Q: What does PBEsol give for Co at the Si position (Co_{Si}) (site 5 of 5) in monoclinic Sn6Si5C in No. 8 (site fraction 1/15) (remark: doubtful: this method may have relaxed the cell to another structure than the given one)?
A: The D(E) averaged from about 0.4 eV below to about 0.4 eV above EF is 0.200 states/eV per atom.

Q: What does PBEsol give for N at the O position (N_{O}) in hexagonal calcium iridate in No. 182 (site fraction 1/18)?
A: The D(E) averaged from about 0.4 eV below to about 0.4 eV above EF is 0.403 states/eV per atom.

Q: What does r²SCAN give for orthorhombic Zr3FeN in No. 63?
A: The D(E) averaged from about 0.4 eV below to about 0.4 eV above EF is 0.669 states/eV per atom.

Q: What does AM05 give for Co at the Al position (Co_{Al}) (site 1 of 2) in D022 titanium trialuminide (site fraction 1/27)?
A: The D(E) averaged from about 0.4 eV below to about 0.4 eV above EF is 0.581 states/eV per atom, the electron spin polarization in an energy window around EF is -6.01 %, the total magnetization of the cell is 2.271 μ_B and the max. atomic spin moment ms is 1.502 μ_B.

Q: What does rev-vdW-DF2 give for neutral interstitial Li (Li_{i}) in trigonal K2MgCoH6 in No. 147 (simulation box of 30 atoms)?
A: The D(E) averaged from about 0.4 eV below to about 0.4 eV above EF is 0.258 states/eV per atom.

Task: estimate the HSE06 result for a neutral Sc vacancy defect (Vac_{Sc}) in tetragonal Sc2CoGa in No. 123 (simulation box of 32 atoms).
Answer: D(E) averaged from about 0.4 eV below to about 0.4 eV above EF 0.342 states/eV per atom, electron spin polarization in an energy window around EF 30.45 %, total magnetization of the cell 7.984 μ_B and max. atomic spin moment ms 1.748 μ_B

Q: What does HSE12 give for hexagonal Pt5In in No. 189?
A: The D(E) averaged from about 0.4 eV below to about 0.4 eV above EF is 0.660 states/eV per atom.

Task: estimate the HSE06 result for a neutral Al vacancy defect (Vac_{Al}) (site 3 of 6) in orthorhombic Ru3CuAl6 in No. 38 (simulation box of 30 atoms).
Answer: D(E) averaged from about 0.4 eV below to about 0.4 eV above EF 0.272 states/eV per atom

Q: What does r²SCAN+rVV10 give for delta-Sb2Te?
A: The D(E) averaged from about 0.4 eV below to about 0.4 eV above EF is 0.160 states/eV per atom.

Task: estimate the SCAN result for tetragonal Fe4RuSi7 in No. 139 (small pair separation).
Answer: D(E) averaged from about 0.4 eV below to about 0.4 eV above EF 0.325 states/eV per atom

Task: estimate the HSE06 result for As at the Pt position (As_{Pt}) in Cr3Si-type Mo3Pt (site fraction 1/8).
Answer: D(E) averaged from about 0.4 eV below to about 0.4 eV above EF 0.703 states/eV per atom

Task: estimate the HSE03 result for Cd at the Mn position (Cd_{Mn}) in hexagonal MnNi3 in No. 194 (site fraction 1/6) (remark: doubtful: the cells may be in different spin or electronic states, so their differences needn't come from the stated change).
Answer: D(E) averaged from about 0.4 eV below to about 0.4 eV above EF 0.349 states/eV per atom, electron spin polarization in an energy window around EF -39.76 %, total magnetization of the cell 34.1 μ_B and max. atomic spin moment ms 4.035 μ_B

Task: estimate the PBEsol result for Ti at the Hf position (Ti_{Hf}) (site 3 of 4) in tetragonal Hf7C2N5 in No. 139 (dopant: Ti, 7.14%) (remark: doubtful).
Answer: D(E) averaged from about 0.4 eV below to about 0.4 eV above EF 0.256 states/eV per atom

Q: What does HSE06+D3(BJ) give for Ta at the Nb position (Ta_{Nb}) (6-fold site) in monoclinic Nb2W2S7Te in No. 8 (site fraction 1/8) (remark: doubtful: the cell isn't fully relaxed)?
A: The D(E) averaged from about 0.4 eV below to about 0.4 eV above EF is 0.345 states/eV per atom.

Q: What does HISS give for a neutral Hf vacancy defect (Vac_{Hf}) in rhombohedral Hf3Zr3TaN8 in No. 166 (simulation box of 30 atoms)?
A: The D(E) averaged from about 0.4 eV below to about 0.4 eV above EF is 0.166 states/eV per atom.

Task: estimate the LDA result for neutral antisite Ti on the Co sublattice (Ti_{Co}) in tetragonal TiCo2Al3 in No. 123 (simulation box of 24 atoms).
Answer: D(E) averaged from about 0.4 eV below to about 0.4 eV above EF 0.718 states/eV per atom